Task: estimate the optB88-vdW//rev-vdW-DF2 result for MoCl5(ads) → MoCl4(ads) + Cl(ads) on Mo(110) at a NH precoverage of 5.3 nm⁻² (lateral cell area: 1.12 nm²) (remark: the same calculation in rev-vdW-DF2 missed its lab check on clean surfaces' barriers; the layer rearranges into a higher form than its reference, and a lower one may exist; an adsorbed state may be short-lived; it may split as it lands; further bonds break past the saddle).
Answer: activation barrier relative to the adsorbed reactant 0.11 eV

Task: estimate the RPBE//rev-vdW-DF2 result for the reaction Ru(Me-amd)2(CO)2* → Ru(CH3NC(CH3)NCH2)(Me-amd)(CO)2* + H* on Ru(0001) precovered with 10.1 H per nm² (1.59 nm² cell, Me-amd: N,N'-dimethylacetamidinate) (remark: the search may have missed a lower arrangement of the layer; the reactant is unbound in this method, so this means little).
Answer: activation barrier relative to the adsorbed reactant 0.89 eV